[r²SCAN] ZrPdSi (zirconium palladium silicide) [P21/m]: unscreened intraband plasma energy = 1.87 eV, minimum Drude plasma frequency over polarization directions = 1.30 eV, lowest-energy plasmon = 17.55 eV, solar absorptance α_s (opaque) = 48 %, visible light transmittance of a 10 nm film = 19 %, width of the hyperbolic frequency range = 0.00 eV
[r²SCAN] SrPd2InGa [P4/nmm]: unscreened intraband plasma energy = 5.17 eV, minimum Drude plasma frequency over polarization directions = 4.37 eV, lowest-energy plasmon = 11.26 eV, −ε_1/ε_2 at 633 nm = 1.3, solar absorptance α_s (opaque) = 28 %, visible light transmittance of a 10 nm film = 43 %
[r2SCAN+rVV10] intermetallic Ba2Pd [P63mc]: unscreened intraband plasma energy = 2.14 eV, minimum Drude plasma frequency over polarization directions = 2.09 eV, lowest-energy plasmon = 6.11 eV, −ε_1/ε_2 at 633 nm = 0.09, solar absorptance α_s (opaque) = 52 %, visible light transmittance of a 10 nm film = 46 %
[r²SCAN] intermetallic Mg16GaAl12 [I-43m]: unscreened intraband plasma energy = 4.46 eV, lowest-energy plasmon = 13.01 eV, −ε_1/ε_2 at 633 nm = 1.5, solar absorptance α_s (opaque) = 16 %, visible light transmittance of a 10 nm film = 12 %, average interband contribution to Im(ε) in the 800–2500 nm range = 96
[r²SCAN] intermetallic CaAu2Ga2 [I4/mmm]: unscreened intraband plasma energy = 6.45 eV, lowest-energy plasmon = 11.17 eV, −ε_1/ε_2 at 633 nm = 0.91, solar absorptance α_s (opaque) = 28 %, visible light transmittance of a 10 nm film = 31 %, width of the hyperbolic frequency range = 0.00 eV
[r²SCAN] SrCu2GeP [I4mm]: unscreened intraband plasma energy = 4.51 eV, minimum Drude plasma frequency over polarization directions = 3.90 eV, lowest-energy plasmon = 1.33 eV, spectral width of the transmission window above the plasmon = 0.00 eV, solar absorptance α_s (opaque) = 52 %, visible light transmittance of a 10 nm film = 36 %
[r²SCAN] intermetallic Cu2Zn8Al [C2/m]: unscreened intraband plasma energy = 8.61 eV, minimum Drude plasma frequency over polarization directions = 6.67 eV, lowest-energy plasmon = 12.49 eV, −ε_1/ε_2 at 633 nm = 1.9, solar absorptance α_s (opaque) = 15 %, visible light transmittance of a 10 nm film = 19 %
[r²SCAN] intermetallic CaIrGaSn [Amm2]: unscreened intraband plasma energy = 4.35 eV, minimum Drude plasma frequency over polarization directions = 3.17 eV, lowest-energy plasmon = 14.15 eV, −ε_1/ε_2 at 633 nm = 0.19, solar absorptance α_s (opaque) = 44 %, visible light transmittance of a 10 nm film = 36 %